Computed values

Q: What does r²SCAN+rVV10 give for BiSb2Se4 (Cmcm)?
A: The heat of formation is -0.22 eV/atom.

Task: estimate the r²SCAN+U result for SrSCl (C2/m).
Answer: heat of formation -2.13 eV/atom